{"formula": "hexagonal LuRu3B2", "sg": "P6/mmm, no. 191", "case": "(0001) biaxial strain, ε = -3%", "xc": "PET-OMat-S (machine-learned potential)", "strain energy per atom [meV per atom]": 31.54, "half-trace of the in-plane stress tensor (compression negative) [GPa]": -13.81}